Simulation summary

| crystal | symmetry | system | functional | nearest-neighbor distance averaged over all atoms [Å] | z_max − z_min of the slab's atomic positions [Å] | minimum nearest-neighbour distance [Å] |
|---|---|---|---|---|---|---|
| PtPdGeSi | Pmc2₁ | (010)-oriented surface, thickness t = 6.1 Å | PBEsol | 2.422 | 4.807 | 2.367 |
| KInS₂ | I4̄2d | (110)-oriented surface, thickness t = 7.6 Å | PBEsol | 2.559 | 6.205 | 2.310 |
| wurtzite InP | P63mc | (10-10) surface, 10.9 Å film | PBE | 2.540 | 9.053 | 2.477 |
| NiSb₂ | Pnnm | (001)-oriented surface, thickness t = 5.8 Å | PBE | 2.473 | 3.755 | 2.456 |